DFT results

r²SCAN+D3(BJ) gives C₁₆H₁₀O₄S₁₀ (P1̄) (at 2 GPa) a lowest optical phonon at the zone centre (negative if imaginary) of 38.43 cm⁻¹.